Computed values

Within rev-vdW-DF2, monoclinic Ag2PbI4 [C2/m, monoclinic] (remark: doubtful: it includes the strain energy of another functional's geometry) is found to have a formation energy from the elements of -0.60 eV/atom. orthorhombic Sc2Ni2Pb [Immm, orthorhombic] was studied in PET-OMat-S (machine-learned potential), where its formation energy from the elements equals -0.39 eV/atom. Within hybrid DFT (HSE06), trigonal BaSrPd2Zn2 [P-3m1, trigonal] (remark: doubtful) is found to have a near-Fermi-level density of states (DOS, window half-width ≈ 0.2 eV) of 0.314 states/eV per atom. cubic ScRhCuZn [F-43m, cubic] was studied in DFT (r2SCAN), where its mass per unit volume equals 7.802 g/cc, its mean distance to the closest neighbouring atom equals 2.675 Å, its cell length a equals 6.177 Å and its average nearest-neighbor distance at the 8-coordinate Zn site equals 2.675 Å. Within DFT (r2SCAN), monoclinic AlInSSe2 [Cc, monoclinic] is found to have an average distance from Al to its 4 nearest neighbors of 2.378 Å and an average distance from In to its 4 nearest neighbors of 2.572 Å. Within M06-SX, monoclinic Se2I [C2/m, monoclinic] is found to have a calculated direct gap E_g,dir of 1.825 eV. Within DFT (LDA), ScRhPt2 [P4/mmm] is found to have a near-Fermi-level density of states (DOS, window half-width ≈ 0.2 eV) of 0.854 states/eV per atom and an average band velocity magnitude at E_F of 4.183 10⁵ m/s. tetragonal Au3GaSb2 [I4/mmm, tetragonal] was studied in SG4, where its near-Fermi-level density of states (DOS, window half-width ≈ 0.2 eV) equals 0.380 states/eV per atom.